r2SCAN+U+rVV10 run on Li2WBr6 (lithium tungsten bromide) in R-3 finished: electric field gradient (EFG) Vzz at lithium nuclei = -0.006 ×10²¹ V/m², Li quadrupolar asymmetry parameter ηQ = 0.00, modulus of the lithium nuclear quadrupole coupling e²Qq/h = 0.0060 MHz, frequency of the uppermost Li NQR line = 0.003 MHz, electric field gradient (EFG) Vzz at tungsten nuclei = 30.2 ×10²¹ V/m², W quadrupolar asymmetry parameter ηQ = 0.00